Calculated properties

[PBEsol with a finer k-mesh on r2SCAN+rVV10 geometries] shorted FeCAP made of (001)-oriented Pca21 Hf0.5Zr0.5O2 and (111)-oriented, titanium-terminated TiN electrodes, 8 cation planes thick, ordered alloy, rock-salt TiN strained to fit the film, abrupt single-domain model, polarization counted from cubic fluorite, with 1 O added for each outermost cation at its top interface, at the bottom electrode (remark: the same calculation in r2SCAN+rVV10 missed its lab check; a band edge is near the Fermi level in r2SCAN+rVV10, so carriers may spill into the film; electrons in the film probably pin an interface's barrier; includes any change in the interface's bonding): change in the interfacial barrier EC − EF on ferroelectric switching (P away from minus toward the electrode) = 0.44 eV
[CCSD(T)//ωB97X-D3(BJ)] HfCl3⁻ formation by dissociative electron capture on gas-phase Hf(iPr)Cl3, with loss of neutral iPr (remark: not checked against measurements): 0 K thermochemical threshold energy = 1.60 eV
[r2SCAN+rVV10//rev-vdW-DF2] adsorbed CH2N → adsorbed HCN + adsorbed H on θ-CuAl2(101) with Al/Cu termination (remark: not checked against measurements): reaction energy E_rxn, non-interacting separate adsorbates = 0.42 eV
[LAK on r2SCAN+rVV10 geometries] 2H-MoSe2 (P63/mmc) with Cl on 1.56% of the Se sites (5.0×10²⁰ cm⁻³), bulk layered crystal, periodic array of neutral dopants, at the undoped r2SCAN+rVV10 lattice, site symmetry 3m, no spin-orbit coupling (remark: the same calculation in HSE06 missed its lab check; another form is close in energy, and other methods may prefer it): calculated doping-induced change in the separation of the host-like conduction and valence band edges = -0.052 eV
[rev-vdW-DF2] adsorbed RuO4 on bare Ti(0001), molecularly adsorbed at 0.84 per nm² (remark: the program warned about an electronic state; partly dissociated, with a bond stretched by over 18%; at best metastable, as a reacted form is lower in r2SCAN+rVV10): length of the shortest adsorbate-to-surface O-Ti bond = 1.98 angstrom
[rev-vdW-DF2] Si2Cl6(ads) → SiCl2SiCl3(ads) + Cl(ads) on MoSi2(112) (tetragonal, Si termination, I precoverage 4.8 nm⁻²), surface cell area 1.24 nm² (remark: this method missed its lab check on clean surfaces' barriers; the barrier may be too high, as the path starts above the reactants' lowest state; the surface itself rearranges; the layer rearranges into a higher form than its reference, and a lower one may exist; the clean surface's value is doubtful; it binds differently on the clean surface): ΔEa,app (covered − clean), with gas-phase reference states = 1.77 eV
[r2SCAN+rVV10 on rescaled r2SCAN geometries] TaN in P-6m2, P trapped at a vacancy of Ta, P next to 2 N, including the vacancy's formation, P taken from P2 gas, removed Ta referred to the pure element (remark: not checked against measurements): heat of solution without zero-point correction = 4.25 eV, E_sol incl. r2SCAN ZPE = 4.27 eV
[HSE06-D3(BJ)//r2SCAN+rVV10] hydroxylated α-phase Al2O3(0001) at 15.3 bridging OH per nm², reaction O-H* + (O)2Zr(C5H5)(NMe2)* → (O)3Zr(C5H5)* + HNMe2 (later ligand exchange; following O-H* + ZrCp(NMe2)3 → O-Zr(C5H5)(NMe2)2* + HNMe2 and then O-H* + O-Zr(C5H5)(NMe2)2* → (O)2Zr(C5H5)(NMe2)* + HNMe2; the grafted Zr is bonded to three O of the surface), 1.37 nm² supercell (remark: not checked against measurements; the proton has already passed before the step; the starting fragment isn't quite the equation's): E(separated products) − E(initial state) = 1.08 eV, reaction energy to the adsorbed products, before desorption = 0.62 eV, desorption energy of the gas-phase product = 0.46 eV
[CCSD(T) with a fixed core hole on r2SCAN+rVV10 geometries] gaseous diethyl sulfide (Et2S), S atom (bonded to 2 C), molecule in isolation: S 2p3/2 binding energy shift relative to S bonded to 2 H in gas-phase H2S = -1.63 eV
[r2SCAN] Ga vacancy with extra H near the interface of a-HfO2 deposited on a-InGaZnO4, d_int = 1.0 Å (in a-InGaZnO4, from interface #1) (remark: one site in one model; includes a wider rearrangement of the stack; the defect moves or rebonds away from this site; not checked against measurements): binding energy Eb referenced to an isolated H atom, positive for a bound state, for the Fermi level at the conduction band minimum of amorphous InGaZnO4 = 4.15 eV
[PBEsol on HSE06 geometries] AlN, Pd replacing Al, charge +1, spin 1, about C3v symmetry, nucleus: Al with 4 N at 1.87 to 1.93 Å, 3.19 Å from the atom with the most spin, mean of 3 alike: ²⁷Al quadrupolar coupling constant = 3.95 MHz, Voronoi spin population of the atom = 0.004 electrons
[TASK on r2SCAN geometries] rhombohedral InGaZnO4 (R3m) with Mn substituting for 11.1% of the In (1.4×10²¹ dopants per cm³), host crystal with unmixed Ga and Zn layers at its undoped r2SCAN lattice constants, regularly spaced neutral dopants, without spin-orbit effects (remark: not checked against measurements): ε̄_d(min) − EV of the Mn d level in the conduction band, minority spin = 4.99 eV, lower band edge of the minority-spin Mn d states inside the conduction band, above EV = 4.38 eV, E_top(Mn d, minority spin, in CB) − E_VBM = 6.05 eV, filling of the minority-spin CB level with Mn d character = 0.0 %, fraction of the minority-spin Mn d conduction-band state localized on Mn = 73 %
[CCSD(T) with measured sublimation enthalpies and rev-vdW-DF2's formation energy of the solid] reaction 9/2 [Cu(Me-amd)]2(g) + 9 [Al(CH3)2Cl]2(g) → Cu9Al4(s) + 9 Al(Me-amd)Cl2(g) + 5 Al(CH3)3(g) + 21 CH3(g), Me-amd: N,N'-dimethylacetamidinate: 298 K reaction enthalpy = 30.37 eV
[r2SCAN] amorphous phase of InGaZnO4 (270 K/ps quench), In atom (with a share of the trapped electrons; neighbours O at 2.11, 2.11 and 2.19 Å; nearest metal Ga at 2.62 Å; 1.33 Å from the defect) at an O vacancy with one H 2.7 Å away (charge -1; as H on metal; the missing O was bonded to 1 In, 1 Ga and 1 Zn; the metals nearest to the vacant site are In at 1.3 Å, Ga at 1.6 Å, Zn at 2.7 Å, In at 3.1 Å and Ga at 3.4 Å) (remark: a learned potential made the glass; metals trap two of the electrons, and in HSE06 such forms are almost never as stable as charge +1): change in atomic-sphere s occupancy Δns (same atom, with the defect minus without) = 0.13
[r2SCAN ΔSCF on r2SCAN+rVV10 geometries] hydroxyl-terminated wurtzite ZnO(0001) with bridging OH at a surface density of 5.6 nm⁻², Si atom (bonded to 2 H and 2 Cl, and to O of the surface) of intact adsorbed SiH2Cl2, coverage 0.92 × 10¹⁴ cm⁻² (remark: its lab check passed, but had no case like this; the slab has an unscreened polarization field; the slab's own field lowers the top's lines by roughly 0.2 eV against the substrate's; at best metastable, as a reacted form is lower; a bond of the surface opens): Si 2p3/2 binding energy (referenced to the vacuum level of the adsorbate-free surface, calibrated to one measured line) = 105.31 eV
[LAK ΔSCF on r2SCAN geometries] amorphous In-Ga oxide (In:Ga = 1:5), O atom (of a hydroxyl; neighbours Ga at 1.96 Å (which has 5 O), Ga at 2.20 Å (6 O), In at 2.34 Å (4 O); H at 0.970 Å; 0.97 Å from the defect) at interstitial H (charge -1; as a hydroxyl; nearest metals Ga at 2.3 Å, Ga at 2.7 Å, Ga at 2.7 Å, Ga at 2.7 Å and In at 2.8 Å) (remark: a learned potential made the glass; metals trap two of the electrons, and in HSE06 such forms are almost never as stable as charge +1; includes a lasting rearrangement of the glass; without the cell's charged background, about 0.2 eV higher per unit of positive charge): O 1s BE shift vs. mean O BE of the defect-free film = 1.13 eV
[r2SCAN] HfO2 in Pca21, N on O's site next to Ti on Hf's site, charge +1, at a 3-fold site of O, C1 symmetry, local vibrational mode: the only one, mainly a stretch of O-N (remark: may lie within the host's longitudinal optical band): fraction of the mode's kinetic energy localized on the defect's N atom = 0.51, mode kinetic energy fraction on O at 1.51 Å from the defect's N = 0.35
[HISS] 4H-SiC, P replacing Si adjacent to C on the Si site, Si(k) and Si(k) sites, total magnetization 0 μ_B (q = +1) and 1 μ_B (q = 0) (remark: one charge is never the lowest (negative U)): mass-weighted displacement ΔQ between charge states +1 and 0 = 2.89 amu^½ Å, maximum displacement of any atom between the q = +1 and q = 0 geometries = 0.52 angstrom
[ωB97X-D3(BJ)] ligand-transfer intermediate in the gas-phase reaction WOCl4 + In(CH3)3 → WO(CH3)Cl3 + In(CH3)2Cl, spin singlet, original and newly formed bonds coexisting: distance between the W and Cl atoms whose bond is broken in the reaction = 2.47 angstrom, Mayer bond order of the reaction's scissile W–Cl bond = 0.67, distance between the In and C atoms whose bond is broken in the reaction = 2.30 angstrom, Mayer bond order of the reaction's scissile In–C bond = 0.53, W-C bond distance (bond that forms during the reaction) = 2.52 angstrom, Mayer bond order of the W–C bond formed in the reaction = 0.50
[r2SCAN] N substituting for O near the a-Al2O3/a-In3GaZn2O8 interface, 2.4 Å into the amorphous In3GaZn2O8 from interface 1, at a site bonded to 2 Ga + 1 Zn, Fermi level at the VBM of amorphous In3GaZn2O8, against N2 molecules and O2 molecules (remark: one site in one model; not checked against measurements): E_form(q = 0) = 4.51 eV, E_form(q = -1) = 5.74 eV
[LAK on r2SCAN geometries] indium zinc oxide (amorphous, 1 In per 5 Zn), Zn atom (bonded to 4 O; 2.66 Å from the defect) at interstitial H (charge +1; as a hydroxyl; nearest metals Zn at 2.2 Å, Zn at 2.3 Å, Zn at 2.4 Å, Zn at 2.5 Å and Zn at 2.6 Å) (remark: such values missed their lab check; a learned potential made the glass; the sign means little, as η is near 1): ⁶⁷Zn quadrupole coupling constant (C_Q) = 20.1 MHz
[RPBE//r2SCAN+rVV10] Si(100)-(2×1) fully terminated by H–Si–Si–OH dimers, all oriented the same way along the row, reaction O-H* + O-Ta(NMe2)4* → (O)2Ta(NMe2)3* + HNMe2 (later ligand exchange; following O-H* + Ta(NMe2)5 → O-Ta(NMe2)4* + HNMe2; the grafted Ta is bonded to one O of the surface), 1.18 nm² supercell (remark: r2SCAN+rVV10 missed its lab check on barriers; may be largely strain): activation energy Ea = 0.33 eV, reverse barrier height measured from the adsorbed product state = 0.57 eV, overall energy barrier including desorption (largest rise from any state to a subsequent one) = 0.33 eV
[r2SCAN] Hf-substituted GaAs (F-43m, 3.12% Hf occupancy on the Ga site, 6.9×10²⁰ cm⁻³), periodically doped with neutral impurities, r2SCAN cell parameters from before doping (remark: not checked against measurements; dopant states pin the Fermi level, so the carrier count is an estimate): (EF − E_CBM)_SOC − (EF − E_CBM)_noSOC for the rigid-band pristine host with the same number of electrons = 0.004 eV
[TASK on r2SCAN+rVV10 geometries] Pca2_1 Hf0.5Zr0.5O2(111) ferroelectric capacitor with Pt(111) electrodes under short-circuit boundary conditions, 6 cation planes thick, ordered alloy, fcc Pt strained to fit the film, abrupt single-domain model, polarization counted from cubic fluorite, with Si in place of all the outermost cations at its top interface, at the top electrode (remark: the same calculation in r2SCAN+rVV10 missed its lab check; an electrode reconstructed; rough, as the potential in the film isn't linear; includes any change in the interface's bonding): change in the interfacial barrier EC − EF on ferroelectric switching (P away from minus toward the electrode) = 1.87 eV
[DD-PBE0 on HSE06 geometries] baddeleyite (ZrO2), vacancy on the O sublattice adjacent to Ge replacing Zr, charge -1, spin 1/2, on the O site with 3 Zr at a mean 2.09 Å, about C1 symmetry, nucleus: Zr with 6 O at 2.03 to 2.19 Å, 3.5 Å from the atom with the most spin (remark: the isotropic part lacks core polarization): axial hyperfine parameter b of ⁹¹Zr (defined by A∥ = a + 2b) = -4.84 MHz
[RPBE] a single H adatom on Nb(110) (remark: not checked against measurements): adsorption energy relative to the free atom (negative = bound) = -3.086 eV
[PBEsol on r2SCAN geometries] cubic ZrC in Fm-3m, cubic, In diffusing by the vacancy mechanism, on the C sublattice, in a pair with one C vacancy (remark: not checked against measurements; activation energies built on it missed their lab check): migration energy for three-dimensional diffusion = 3.39 eV, maximum saddle-point energy of the dopant-moving jumps, with the lowest dopant–vacancy pair as zero = 2.10 eV
[rev-vdW-DF2 on r2SCAN+rVV10 geometries] amorphous La2O3 network, reaction La-O + NH3 → La-NH2 + H-O of one molecule with one La-O bond, one scissile bond of 2.55 Å picked for a low-energy TS, attacked La centre bearing 6 O, departing O bearing 4 La at 89°, 94° and 122° to the scissile bond (remark: barely checked against measurements; a learned potential made the glass; other bonds change too; probably about 0.2 eV too low, to judge by coupled cluster on molecules; the search is unsure in glasses with a metal; the attacked bond doesn't fully break): transition-state energy relative to the gas-phase molecule and pristine glass = 0.08 eV
[ωB97X-D3(BJ)] gas-phase reaction between Pt(acac)2 and SiH2I2 that forms Pt(acac)I and SiH2IOC(CH3)(CHC(CH3)(O)), acac: acetylacetonate: r(Pt–O) of the reacting bond in the first reactant = 1.99 angstrom, MBO(Pt–O) for the reacting bond in the first reactant = 1.21, Hirshfeld atomic charge on platinum in reactant 1 = 0.34 e, r(Si-I) for the reacting bond of reactant 2 = 2.41 angstrom, Mayer bond order (MBO) of the reactive Si–I bond in the second reactant = 1.18, q_Hirshfeld(Si) in reactant 2 = 0.24 e
[TASK on r2SCAN+rVV10 geometries] zero-bias MIM junction of FE Hf0.5Zr0.5O2(001) (Pca2_1) with Mo(110) on both sides, 8 cation planes thick, ordered alloy, bcc Mo strained to fit the film, abrupt single-domain model, polarization counted from cubic fluorite, with 1/2 O removed and 1/2 N added for each outermost cation at its top interface, at the top electrode (remark: the same calculation in r2SCAN+rVV10 missed its lab check; includes any change in the interface's bonding): change in the interfacial barrier EC − EF on ferroelectric switching (P away from minus toward the electrode) = 0.04 eV
[RPBE on r2SCAN geometries] trigonal Ta2N in P-31m, trigonal, interstitial Ge diffusion (remark: not checked against measurements; a lower, disordered structure isn't counted): in-plane migration barrier, (001) plane = 1.67 eV, migration energy for three-dimensional diffusion = 2.17 eV, formation energy of the highest transition state for Ge migration, referenced to bulk Ge = 6.94 eV, E_int − E_min, with E_int for the true interstitial and E_min for the lowest-energy form, on a host site = 0.43 eV, interstitial migration energy Em along a path that never takes a substitutional site = 1.24 eV
[rev-vdW-DF2//r2SCAN+rVV10] amorphous Si3N4 with 4.3 NH2 and 4.3 NH per nm², etch step (*N)2(*NH)SiF + HCl(g) → (*N)(*NH)SiClF + *NH (HCl breaking the Si-N back bond (to *N)), at the Si that starts bonded to F at 1.61, N at 1.70, N at 1.78 and N at 1.82 Å, whose 1.78 Å bond breaks, 1.16 nm² cell (remark: r2SCAN+rVV10 missed its lab check on barriers; a higher saddle may lie on the way; a proton is already shared or passed in the adsorbed state; its edge-sharing tetrahedra may be unusually reactive; one patch of a glass that a learned potential made; one site of one small amorphous model; the saddle covers only part of the step; the surface is metastable, as it has a lower form): activation barrier relative to the adsorbed reactants = 1.44 eV